Q: What does r2SCAN+rVV10 give for AcSbO (space group P4/nmm)?
A: The magnetic moment is 0.00 μB/atom.

Q: What does r2SCAN give for YZrCu4Si4 (space group P4/mmm)?
A: The magnetic moment is 0.00 μB/atom.

Task: estimate the r2SCAN+rVV10 result for Pd3AuTl2Se (space group I4/mmm).
Answer: magnetic moment 0.00 μB/atom

Task: estimate the r2SCAN result for thulium nickel arsenide (Tm2NiAs2) (space group P6_3/mmc) (remark: 4f moments left out).
Answer: magnetic moment 0.00 μB/atom

Task: estimate the r2SCAN result for MgGe3Te4 (space group R3m).
Answer: magnetic moment 0.00 μB/atom

Task: estimate the r2SCAN result for stannite Cu2ZnSnS4.
Answer: magnetic moment 0.00 μB/atom

Q: What does r2SCAN+rVV10 give for KBaInBr4 (space group Pnma)?
A: The magnetic moment is 0.00 μB/atom.

Q: What does r2SCAN+rVV10 give for ThCBr (space group C2/m)?
A: The magnetic moment is 0.00 μB/atom.

Task: estimate the r2SCAN result for yttrium thorium molybdenum oxide (Y2Th3MoO12) (space group P4/nbm).
Answer: magnetic moment 0.00 μB/atom

Q: What does r2SCAN give for lithium barium magnesium germanide (Li2BaMg2Ge2) (space group R-3m)?
A: The magnetic moment is 0.00 μB/atom.

Q: What does r2SCAN give for Na3Sm2(BO3)3 (space group Cm) (remark: 4f moments left out)?
A: The magnetic moment is 0.00 μB/atom.

Q: What does r2SCAN give for Zr4Nb5MoAl2 intermetallic (space group Amm2) (remark: the magnetic order is undecided)?
A: The magnetic moment is 0.05 μB/atom.

Q: What does r2SCAN+rVV10 give for NbOF3 (space group Cm)?
A: The magnetic moment is 0.00 μB/atom.

Q: What does r2SCAN+rVV10 give for cesium protactinium chloride (Cs2PaCl6) (space group Fm-3m) (remark: the magnetic order is undecided)?
A: The magnetic moment is 0.11 μB/atom.

Q: What does r2SCAN give for Heusler Rh2HfAl (remark: the magnetic order is undecided)?
A: The magnetic moment is 0.07 μB/atom.

Task: estimate the PBEsol result for KNi2AlO6 (space group P-31m).
Answer: magnetic moment 0.00 μB/atom

Task: estimate the r2SCAN+rVV10 result for TaMoS4 (space group P3m1).
Answer: magnetic moment 0.00 μB/atom

Task: estimate the r2SCAN result for TlPb2Ta3O10 (space group Cmcm).
Answer: magnetic moment 0.00 μB/atom

Q: What does PBEsol give for ZrZnIn2 (space group P4/mmm)?
A: The magnetic moment is 0.00 μB/atom.

Task: estimate the r2SCAN result for barium oxide (BaO) (space group P6_3/mmc).
Answer: magnetic moment 0.00 μB/atom

Task: estimate the r2SCAN+rVV10 result for La2(N2)(CN2) (space group R-3m).
Answer: magnetic moment 0.00 μB/atom

Task: estimate the r2SCAN+rVV10 result for lutetium aluminum carbide (Lu3Al5C6) (space group P31m).
Answer: magnetic moment 0.00 μB/atom

Q: What does r2SCAN give for Sr2LuTaO6 (space group P21/c)?
A: The magnetic moment is 0.00 μB/atom.

Q: What does r2SCAN give for ThCoSn intermetallic (space group P-62m)?
A: The magnetic moment is 0.00 μB/atom.

Q: What does r2SCAN give for beryllium aluminum carbide (Be2Al7C) (space group P-3m1)?
A: The magnetic moment is 0.00 μB/atom.

Q: What does r2SCAN give for sodium niobium oxide (NaNbO2) (space group P-6m2)?
A: The magnetic moment is 0.00 μB/atom.

Task: estimate the r2SCAN result for W2Os2Al11 intermetallic (space group P-1).
Answer: magnetic moment 0.00 μB/atom

Q: What does rev-vdW-DF2 give for magnesium gallium bismuth selenide (MgGa2Bi2Se) (space group P6_3/mmc)?
A: The magnetic moment is 0.00 μB/atom.

Task: estimate the PBE0 result for B3AsP2 (space group R3m).
Answer: magnetic moment 0.00 μB/atom

Task: estimate the r2SCAN result for SrPb (space group Cmcm).
Answer: magnetic moment 0.00 μB/atom

Task: estimate the r2SCAN result for Yb2ReOs3 intermetallic (space group P6_3/mmc) (remark: the magnetic order is undecided).
Answer: magnetic moment 0.12 μB/atom

Task: estimate the r2SCAN result for AuCdSb (space group F-43m).
Answer: magnetic moment 0.00 μB/atom